Simulation summary

Q: What does r²SCAN+rVV10 give for bis(ethylcyclopentadienyl)ruthenium adsorbed on a full inhibitor layer of (diethylamino)trimethylsilane (bound by SiMe3(NEt2) + H* → SiC3H9* + C4H11N; 0.7 per nm²) on methylated amorphous SiO2 (a model of SiOCH), with 2.8 Si-CH3 and 1.4 OH per nm² (1.45 nm² cell) (remark: one patch of a glass that a learned potential made; the slab may have a lower form)?
A: The minimum H(molecule)–O(surface) distance is 2.32 Å, the height of the precursor Ru atom above the topmost heavy atom of the undisturbed layer is 0.1 Å and the adsorbate net charge from Bader analysis is 0.01 e.